First-principles data

- Ga2B4As3Sb3 (space group P3m1), neutral Sb vacancy (site 3 of 3), 36-atom cell: r2SCAN calculated energy gap between occupied and unoccupied states 0.000 eV
- tetragonal Zr2AuAg (space group P4mm), neutral Zr-on-Ag antisite defect (Zr_Ag), calculated in a cell of 32 atoms: HSE06 electronic density of states near the Fermi level (within about 0.4 eV) 0.518 states/eV per atom
- orthorhombic TaIr5 (100) (space group Cmmm), t_film = 7.7 Å: PBEsol γ_surf 3.54 J m⁻²
- orthorhombic HfZr2Tl6Ga3 (space group Fmmm): r2SCAN ΔEf -0.01 eV/atom
- K2PbZrTe4 (space group P2/m), neutral Pb vacancy, 32-atom cell: r2SCAN mean outward relaxation of the nearest neighbours around the defect -0.024 Å, maximum displacement of a host atom from its unrelaxed position 0.110 Å
- Ge2SeTe (space group Pmc21), sheet, 1 layer: GW (G₀W₀@r2SCAN) calculated direct gap Eg,dir 1.593 eV
- In4AsP3S8Se8 (space group C2): r2SCAN calculated band-gap energy 1.91 eV
- tetragonal In8N3As5 (space group I-4m2), neutral vacancy on the N sublattice (V_N) (site 1 of 2), 32 atoms per supercell, pure elements as reference: HSE06 (remark: doubtful: it includes the strain energy of another functional's geometry) formation enthalpy 0.20 eV
- Hf3RhCu2 (space group P4/mmm), (110) surface, 9.2 Å film: PBEsol work function 4.00 eV
- monoclinic BaMg11Zn (space group C2/m), neutral vacancy on the Ba sublattice (V_Ba), calculated in a cell of 52 atoms: optB88-vdW electronic density of states near the Fermi level (within about 0.4 eV) 0.422 states/eV per atom
- cubic AgAu3GeSb3 (space group Pm-3m): vdW-DF-C09 (remark: doubtful: it includes the strain energy of another functional's geometry) ΔEf 0.20 eV/atom
- monoclinic NbW4S8Se2 (space group Cm), atomically thin sheet, 1-layer slab: r2SCAN+rVV10 calculated band-gap energy 0.00 eV
- La2FeCoO6 (space group R-3), (11-20) surface, 5.4 Å film: PBEsol net spin moment 0.54 μB/atom
- monoclinic NaO2Br (010) (space group P2_1/c), t_film = 17.0 Å: MS-PBEl calculated direct gap Eg,dir 2.651 eV
- monoclinic Pb5S2I6 (space group C2/m), atomically thin sheet, 1-layer slab: LDA calculated direct gap Eg,dir 2.227 eV [experiment: bulk Pb5S2I6 (C2/m): optical gap 2.0 eV (single crystal, 298 K, approximate value, reflectance)]
- tetragonal VPtGa (100) (space group I4mm), t_film = 9.7 Å: LDA work function 4.64 eV
- trigonal NiBiTe (space group P3m1), Sb substituting for Bi (Sb_Bi), substitution level 1/9: r2SCAN+SOC electronic density of states near the Fermi level (within about 0.4 eV) 0.428 states/eV per atom
- rock salt lead polonide (001), t_film = 16.4 Å: rVV10 electron affinity (EA) 4.24 eV
- trigonal VSnS2Se2 (space group P-3m1): rVV10 electronic density of states near the Fermi level (within about 0.4 eV) 0.422 states/eV per atom, spin polarization near EF 71.48 %, largest local magnetic moment (spin contribution) 1.216 Bohr magnetons
- monoclinic Nb3ReSe8 (space group Cm), atomically thin sheet, 2-layer: PBEsol (remark: doubtful) work function 5.37 eV
- monoclinic Zn2SiF8 (space group C2/m): r2SCAN ΔEf -2.91 eV/atom
- tetragonal LuCo2Ge2 (space group I4/mmm), Ta substituting for Lu (Ta_Lu), substitution level 1/5: MACE-MPA-0 (machine-learned potential) substitutional energy 2.53 eV
- hexagonal ordered WSe1.5Te0.5 (space group P-6m2), neutral vacancy on the W sublattice (V_W) (site 1 of 3), 36 atoms per supercell, pure elements as reference: rVV10 formation enthalpy 4.10 eV
- tetragonal Rh3Pt5 (space group I4/mmm), neutral vacancy on the Rh sublattice (V_Rh) (next to 10 Pt and 2 Rh), calculated in a cell of 32 atoms: PBEsol electronic density of states near the Fermi level (within about 0.4 eV) 1.554 states/eV per atom
- monoclinic BaCaRu3O10 (space group Cm): r2SCAN (remark: doubtful) volume 13.4 Å³/atom
- Ag2Cu7 (space group I4/mmm), (110) surface, 3.9 Å film: r2SCAN γ_surf 1.46 J m⁻²
- orthorhombic In2GaAs3 (100) (space group Cmc2_1), t_film = 8.2 Å: rMS-RPBEl E_vac − E_VBM 4.98 eV
- δ′-NbN (space group P63/mmc): r2SCAN electronic density of states near the Fermi level (within about 0.4 eV) 0.188 states/eV per atom
- BaZrWN4 (space group P21/m), neutral W-on-Zr antisite, 28-atom cell: rev-vdW-DF2 calculated largest energy gap near the Fermi level 1.318 eV, calculated energy gap between occupied and unoccupied states 0.403 eV
- orthorhombic gallium sesquiselenide, neutral Se self-interstitial (Se_i), 45-atom supercell, Se-rich conditions: PET-OMat-S (machine-learned potential) formation enthalpy 1.34 eV
- orthorhombic AgIn2SbTe2 (110) (space group Cmc2_1), t_film = 13.7 Å: r2SCAN+D4 (remark: doubtful: it includes the strain energy of another functional's geometry) γ_surf 0.31 J m⁻²
- hexagonal Sc2Co3Al (10-10) (space group P6_3/mmc), t_film = 13.0 Å: HSE06 (remark: doubtful) work function 3.49 eV